Computed values

Formula, Theory, Remark, lg(k_fwd/s⁻¹) at 200 °C, lg(k_fwd/s⁻¹) at 300 °C, lg(k_fwd/s⁻¹) at 400 °C, log10 of the reverse reaction rate per site in s⁻¹ at unit coverages and 300 °C
surface reaction Co(CO)2_ads → Co(CO)_ads + CO_ads at the Co/Si-terminated (100) surface of CoSi, harmonic transition-state theory on rev-vdW-DF2, this method missed its lab check on barriers; no saddle was found on the path, 9.2, 10.0, 10.6, 10.6